monoclinic intermetallic Sc4CuAu3Ga4 [No. 6] by PBEsol -> enthalpy of formation -0.7 eV/atom
cubic RbVN2 (rubidium vanadium nitride) [No. 227] by r2SCAN -> enthalpy of formation -0.9 eV/atom
monoclinic ordered LaAl0.25In0.75Se2 [No. 8] by TM (remark: doubtful: it includes the strain energy of another functional's geometry) -> enthalpy of formation -1.4 eV/atom
trigonal S3SeSnTi [No. 156] by r2SCAN+D3(BJ) -> enthalpy of formation -1.0 eV/atom
monoclinic CGe4Sn [No. 8] by LDA (remark: doubtful: it includes the strain energy of another functional's geometry) -> enthalpy of formation 0.4 eV/atom
In3Ga2As3Sb2 [Imm2] by PBEsol -> enthalpy of formation -0.1 eV/atom
hexagonal Ba5As3 (barium arsenide) [No. 193] by PBEsol -> enthalpy of formation -1.0 eV/atom
monoclinic Mo2S3Te3W [No. 8], 2D form, 1 layer by HSE06+D3(BJ) (remark: doubtful: it includes the strain energy of another functional's geometry) -> enthalpy of formation -0.4 eV/atom
tetragonal rubidium aluminate (RbAlO2) [No. 122] by HSE06 -> enthalpy of formation -2.6 eV/atom
CuAgB2Se4 [I-4] by MS1 -> enthalpy of formation -0.1 eV/atom
orthorhombic intermetallic MgMnZn6 [No. 38] by HSE06 (remark: doubtful: it includes the strain energy of another functional's geometry) -> enthalpy of formation 0.1 eV/atom
tetragonal intermetallic Pu2Rh2In [No. 127] by PBEsol -> enthalpy of formation -0.6 eV/atom
Hf2Zr4Si3 [Amm2] by PBEsol -> enthalpy of formation -0.8 eV/atom
monoclinic ordered Hf0.4Zr0.4Ti0.2Se2 [No. 8], 2D form, 1 layer by r2SCAN+D3(BJ) -> enthalpy of formation -1.4 eV/atom
trigonal InS3Si [No. 162] by rev-vdW-DF2 -> enthalpy of formation -0.7 eV/atom
hexagonal Nb2Co3Ge (niobium cobalt germanide) [No. 194] by HSE06 (remark: doubtful: it includes the strain energy of another functional's geometry) -> enthalpy of formation 0.0 eV/atom